LAK on r2SCAN geometries run on amorphous InGaZnO₄, Ga atom (bonded to 4 O; 3.11 Å from the defect) at interstitial H (charge -1; as H on metal; nearest metals In at 1.8 Å, In at 1.9 Å, Ga at 3.1 Å, Ga at 3.2 Å and Zn at 3.4 Å) (remark: such values missed their lab check; a learned potential made the glass; usually not the lowest form at this charge; includes a lasting rearrangement of the glass) finished: NQCC C_Q for Ga-71 = -13.5 MHz